First-principles data

PBEsol gives tetragonal Ru$_4$Si$_3$Zr [P4/mmm] a ΔE$_f$ of -0.73 eV/atom.